Computed values

According to HSE, a Si vacancy with N in place of C beside it near the interface of nitrided SiO2 on the polar faces of 4H-SiC (3.2 Å into 4H-SiC from interface 1, Si face (0001) of 4H-SiC against nitrided SiO₂) (remark: one site in one model; this method missed its lab check) has a position of the -1/-2 charge transition level relative to the valence-band maximum of 4H-SiC of 2.10 eV and a position of the -2/-3 charge transition level relative to the valence-band maximum of 4H-SiC of 2.75 eV.